DFT results

* diamond cubic Si (space group Fd3̄m, cubic), substitutional sulfur (S_Si), charge +1, spin 1/2, about C3v symmetry, nucleus: Si with 3 Si at 2.35 Å and 1 S at 2.45 Å, with the most spin, mean of 3 alike: r²SCAN on HSE06 geometries net spin on the atom (in its Voronoi cell) 0.119 electrons